Crystal, Symmetry, Method, Result
silver zinc aluminum telluride (AgZn2AlTe4), No. 121, r²SCAN+rVV10, "K/G 2.45; speed of sound (longitudinal) 3.79 km/s; transverse elastic wave velocity vt 1.95 km/s; average speed of sound 2.18 km/s; Debye temperature (ΘD) 211 K; κL,min 0.45 W m⁻¹ K⁻¹"
Ba-In compound Ba7In4, No. 187, r²SCAN, net magnetic moment μ 0.03 μB per atom
scandium indium tin fluoride (ScInSnF6), No. 156, HSE06, calculated minimum direct band gap 4.24 eV; calculated Eg (with SOC) 3.96 eV; calculated minimum direct band gap with spin-orbit coupling 4.15 eV
Y3Mg2RhPt2Zn, Amm2, r²SCAN, cell volume per atom 20.5 Å³ per atom